Simulation summary

Ag4B4TeSSe6 (P1) was studied in LDA (remark: doubtful: it includes the strain energy of another functional's geometry), where its formation energy referenced to the P1 phases of Ag$_{2}$B$_{2}$SSe$_{3}$ and Ag$_{2}$B$_{2}$TeSe$_{3}$ equals -2.531 meV atom⁻¹.